First-principles data

harmonic transition-state theory on r2SCAN+rVV10//rev-vdW-DF2 predicts that the reaction AlH(Cp)* → Al(Cp)* + H* on Al-terminated θ-CuAl2(001) (remark: the same calculation in rev-vdW-DF2 missed its lab check on barriers) has a decadic logarithm of the forward rate coefficient in s⁻¹ at 200 °C of 8.7, a decadic logarithm of the forward rate coefficient in s⁻¹ at 300 °C of 9.4, a decadic logarithm of the forward rate coefficient in s⁻¹ at 400 °C of 9.9 and a log₁₀(k_−1/s⁻¹), reverse step, per site with θ = 1 for each reacting adsorbate, T = 300 °C of 11.7.
harmonic transition-state theory on rev-vdW-DF2 gives the conversion of adsorbed CH3N(CH3)CH2C(CH2)O and adsorbed oxygen into adsorbed CH3N(CH2)CH2C(CH2)O and adsorbed OH on Cu(111) (remark: this method missed its lab check on barriers) a base-10 logarithm of the per-site forward rate constant in s⁻¹ at 200 °C and unit coverages of 2.4, a base-10 logarithm of the per-site forward rate constant in s⁻¹ at 300 °C and unit coverages of 4.2, a base-10 logarithm of the per-site forward rate constant in s⁻¹ at 400 °C and unit coverages of 5.4 and a log₁₀(k_−1/s⁻¹), reverse step, per site with θ = 1 for each reacting adsorbate, T = 300 °C of 5.4.
harmonic transition-state theory on rev-vdW-DF2 gives the reaction CoCp(CO)2* → CoCp(CO)* + CO* on Si-terminated CoSi2(111) (remark: this method missed its lab check on barriers) a decadic logarithm of the forward rate coefficient in s⁻¹ at 200 °C of 4.4, a decadic logarithm of the forward rate coefficient in s⁻¹ at 300 °C of 5.8, a decadic logarithm of the forward rate coefficient in s⁻¹ at 400 °C of 6.8, a log₁₀(k_−1/s⁻¹), reverse step, per site with θ = 1 for each reacting adsorbate, T = 300 °C of -3.5 and a log10 of the reaction probability per gas-surface collision at 300 °C of -1.5.
harmonic transition-state theory on rev-vdW-DF2 predicts that the elementary step Al(N(CH3)2)2* + TaI5* → Al(N(CH3)2)2I* + TaI4* over Al3Ta(110) with Al termination (remark: this method missed its lab check on barriers) has a base-10 logarithm of the per-site forward rate constant in s⁻¹ at 200 °C and unit coverages of 11.9, a base-10 logarithm of the per-site forward rate constant in s⁻¹ at 300 °C and unit coverages of 12.0, a base-10 logarithm of the per-site forward rate constant in s⁻¹ at 400 °C and unit coverages of 12.0 and a log₁₀(k_−1/s⁻¹), reverse step, per site with θ = 1 for each reacting adsorbate, T = 300 °C of -3.2.
harmonic transition-state theory on r2SCAN+rVV10//rev-vdW-DF2 gives the reaction Ti(NH)I2* + H* → Ti(NH)I* + HI* on N/Ti-terminated TiN(100) (remark: the same calculation in rev-vdW-DF2 missed its lab check on barriers; only an estimate, as no saddle converged) a base-10 logarithm of the per-site forward rate constant in s⁻¹ at 200 °C and unit coverages of -10.6, a base-10 logarithm of the per-site forward rate constant in s⁻¹ at 300 °C and unit coverages of -6.2, a base-10 logarithm of the per-site forward rate constant in s⁻¹ at 400 °C and unit coverages of -3.1 and a log₁₀(k_−1/s⁻¹), reverse step, per site with θ = 1 for each reacting adsorbate, T = 300 °C of 13.1.
harmonic transition-state theory on rev-vdW-DF2 predicts that the reaction SiH2Cl* → SiHCl* + H* on Si-terminated Mo5Si3(110) (remark: this method missed its lab check on barriers) has a decadic logarithm of the forward rate coefficient in s⁻¹ at 200 °C of 5.6, a decadic logarithm of the forward rate coefficient in s⁻¹ at 300 °C of 7.0, a decadic logarithm of the forward rate coefficient in s⁻¹ at 400 °C of 7.9 and a log₁₀(k_−1/s⁻¹), reverse step, per site with θ = 1 for each reacting adsorbate, T = 300 °C of 5.9.
harmonic transition-state theory on RPBE//rev-vdW-DF2 gives Mo(OH)Cl4_ads → MoOCl4_ads + H_ads on silicon-terminated tetragonal MoSi2(112) a decadic logarithm of the forward rate coefficient in s⁻¹ at 200 °C of 3.5, a decadic logarithm of the forward rate coefficient in s⁻¹ at 300 °C of 5.2 and a decadic logarithm of the forward rate coefficient in s⁻¹ at 400 °C of 6.4.
harmonic transition-state theory on optB88-vdW//rev-vdW-DF2 predicts that the dissociation step *CNH2 → *NH2 + *C on the Si-terminated (111) facet of NiSi2 (remark: the same calculation in rev-vdW-DF2 missed its lab check on barriers) has a decadic logarithm of the forward rate coefficient in s⁻¹ at 200 °C of 3.7, a decadic logarithm of the forward rate coefficient in s⁻¹ at 300 °C of 5.3, a decadic logarithm of the forward rate coefficient in s⁻¹ at 400 °C of 6.5 and a log₁₀(k_−1/s⁻¹), reverse step, per site with θ = 1 for each reacting adsorbate, T = 300 °C of 2.7.
harmonic transition-state theory on rev-vdW-DF2 predicts that NH3(ads) → NH2(ads) + H(ads) on the Rh(211) surface (remark: this method missed its lab check on barriers) has a decadic logarithm of the forward rate coefficient in s⁻¹ at 200 °C of 4.2, a decadic logarithm of the forward rate coefficient in s⁻¹ at 300 °C of 5.6, a decadic logarithm of the forward rate coefficient in s⁻¹ at 400 °C of 6.5, a log₁₀(k_−1/s⁻¹), reverse step, per site with θ = 1 for each reacting adsorbate, T = 300 °C of 2.5 and a log10 of the reaction probability per gas-surface collision at 300 °C of -0.1.
harmonic transition-state theory on rev-vdW-DF2 predicts that the elementary step SiHN(CH3)2* + * → N(CH3)2* + SiH* on Si-terminated TiSi2(111) in the C54 phase (remark: this method missed its lab check on barriers) has a decadic logarithm of the forward rate coefficient in s⁻¹ at 200 °C of 6.1, a decadic logarithm of the forward rate coefficient in s⁻¹ at 300 °C of 7.1, a decadic logarithm of the forward rate coefficient in s⁻¹ at 400 °C of 7.8 and a log₁₀(k_−1/s⁻¹), reverse step, per site with θ = 1 for each reacting adsorbate, T = 300 °C of 8.1.
harmonic transition-state theory on optB88-vdW//rev-vdW-DF2 gives the reaction PF3* → PF2* + F* on Ru(0001) (remark: the same calculation in rev-vdW-DF2 missed its lab check on barriers) a decadic logarithm of the forward rate coefficient in s⁻¹ at 200 °C of 2.9, a decadic logarithm of the forward rate coefficient in s⁻¹ at 300 °C of 4.6, a decadic logarithm of the forward rate coefficient in s⁻¹ at 400 °C of 5.8, a log₁₀(k_−1/s⁻¹), reverse step, per site with θ = 1 for each reacting adsorbate, T = 300 °C of 4.0 and a log10 of the reaction probability per gas-surface collision at 300 °C of 0.0.
harmonic transition-state theory on r2SCAN+rVV10//rev-vdW-DF2 gives the reaction TiBr* + H* → Ti* + HBr* on Al-terminated γ-TiAl(110) (remark: the same calculation in rev-vdW-DF2 missed its lab check on barriers; the energy of spin polarization is rev-vdW-DF2's; only an estimate, as no saddle converged; the slab's lower magnetic state isn't used) a base-10 logarithm of the per-site forward rate constant in s⁻¹ at 200 °C and unit coverages of -16.6, a base-10 logarithm of the per-site forward rate constant in s⁻¹ at 300 °C and unit coverages of -11.4, a base-10 logarithm of the per-site forward rate constant in s⁻¹ at 400 °C and unit coverages of -7.7 and a log₁₀(k_−1/s⁻¹), reverse step, per site with θ = 1 for each reacting adsorbate, T = 300 °C of 12.1.